r2SCAN predicts that a single beryllium impurity atom in ordered Hf1.5Zr0.5C in R-3m, rhombohedral has a heat of solution of beryllium on the carbon sublattice of 1.08 eV, a ΔH_sol(Be on C site) at saturation of 1.39 eV and a volume change per Be atom substituting for C of 6.7 Å³.
r2SCAN predicts that a single beryllium impurity atom in Zr5NbC6 in C2/m, monoclinic has a heat of solution of beryllium on the carbon sublattice of 2.00 eV, a ΔH_sol(Be on C site) at saturation of 2.15 eV and a volume change per Be atom substituting for C of 5.4 Å³.